copper aluminium ditelluride (I-42d, tetragonal) / r²SCAN + spin-orbit coupling / SO split-off energy: 0.49 eV / valence-band spin splitting: 1 meV / valence-band linear Rashba/Dresselhaus spin-splitting coefficient: 0.12 eV Å / spin splitting ΔCB: 0.00 meV
half-Heusler titanium cobalt antimonide / r²SCAN + spin-orbit coupling / SO split-off energy: 0.055 eV / valence-band spin splitting: 0.00 meV / spin splitting ΔCB: 5 meV / spin-splitting coefficient αCB: 0.10 eV Å
SrHfF6 (Fm-3m, cubic) / r²SCAN + spin-orbit coupling / SO split-off energy: 0.031 eV / valence-band spin splitting: 0.00 meV / valence-band linear Rashba/Dresselhaus spin-splitting coefficient: 0.00 eV Å / spin splitting ΔCB: 0.00 meV / spin-splitting coefficient αCB: 0.00 eV Å
CdSe (P63/m) / r²SCAN + spin-orbit coupling / SO split-off energy: 0.32 eV / valence-band spin splitting: 0.00 meV / valence-band linear Rashba/Dresselhaus spin-splitting coefficient: 0.00 eV Å / spin splitting ΔCB: 0.00 meV / spin-splitting coefficient αCB: 0.00 eV Å
LiBaP (P63/mmc) / r²SCAN + spin-orbit coupling / SO split-off energy: 0.085 eV / valence-band spin splitting: 0.00 meV / valence-band linear Rashba/Dresselhaus spin-splitting coefficient: 0.00 eV Å / spin splitting ΔCB: 0.00 meV / spin-splitting coefficient αCB: 0.00 eV Å
rock-salt strontium monosulfide / r²SCAN + spin-orbit coupling / SO split-off energy: 0.10 eV / valence-band spin splitting: 0.00 meV / valence-band linear Rashba/Dresselhaus spin-splitting coefficient: 0.00 eV Å / spin splitting ΔCB: 0.00 meV / spin-splitting coefficient αCB: 0.00 eV Å
ZnBeSe2 (Pmn21, orthorhombic) / r²SCAN + spin-orbit coupling / SO split-off energy: 0.39 eV / valence-band spin splitting: 0.00 meV / valence-band linear Rashba/Dresselhaus spin-splitting coefficient: 0.27 eV Å / spin splitting ΔCB: 0.00 meV
MgZnS2 (Cm, monoclinic) / r²SCAN + spin-orbit coupling / SO split-off energy: 0.066 eV / valence-band spin splitting: 0.00 meV / valence-band linear Rashba/Dresselhaus spin-splitting coefficient: 0.07 eV Å / spin splitting ΔCB: 0.00 meV
RbCuH2 (Fd-3m, cubic) / r²SCAN + spin-orbit coupling / SO split-off energy: 0.069 eV / valence-band spin splitting: 0.00 meV / valence-band linear Rashba/Dresselhaus spin-splitting coefficient: 0.00 eV Å / spin splitting ΔCB: 0.00 meV / spin-splitting coefficient αCB: 0.00 eV Å
HfZr3Se8 (R-3m, rhombohedral) / r²SCAN + spin-orbit coupling / SO split-off energy: 0.48 eV / valence-band spin splitting: 0.00 meV / valence-band linear Rashba/Dresselhaus spin-splitting coefficient: 0.00 eV Å / spin splitting ΔCB: 0.00 meV / spin-splitting coefficient αCB: 0.00 eV Å
Ca2BrClF2 (P4mm) / r²SCAN + spin-orbit coupling / SO split-off energy: 0.38 eV / valence-band spin splitting: 0.00 meV / spin splitting ΔCB: 0.00 meV
CuAu-ordered GaAlAs2 (P-4m2, tetragonal) / r²SCAN + spin-orbit coupling / SO split-off energy: 0.31 eV / valence-band spin splitting: 0.00 meV / spin splitting ΔCB: 1 meV / spin-splitting coefficient αCB: 0.11 eV Å
RaCeO3 (Imma) / r²SCAN + spin-orbit coupling / SO split-off energy: 0.56 eV / valence-band spin splitting: 0.00 meV / valence-band linear Rashba/Dresselhaus spin-splitting coefficient: 0.00 eV Å / spin splitting ΔCB: 0.00 meV / spin-splitting coefficient αCB: 0.00 eV Å
Sc2Se2S (C2/m, monoclinic) / r²SCAN + spin-orbit coupling / SO split-off energy: 0.34 eV / valence-band spin splitting: 0.00 meV / valence-band linear Rashba/Dresselhaus spin-splitting coefficient: 0.00 eV Å / spin splitting ΔCB: 0.00 meV / spin-splitting coefficient αCB: 0.00 eV Å
K2HfWO6 (Fm-3m, cubic) / r²SCAN + spin-orbit coupling / SO split-off energy: 0.018 eV / valence-band spin splitting: 0.00 meV / valence-band linear Rashba/Dresselhaus spin-splitting coefficient: 0.00 eV Å / conduction-band split-off energy: 0.45 eV / spin splitting ΔCB: 0.00 meV
Sr3Ce2HfAs6 (C2/m, monoclinic) / r²SCAN + spin-orbit coupling / SO split-off energy: 0.080 eV / valence-band spin splitting: 0.00 meV / valence-band linear Rashba/Dresselhaus spin-splitting coefficient: 0.00 eV Å / spin splitting ΔCB: 0.00 meV / spin-splitting coefficient αCB: 0.00 eV Å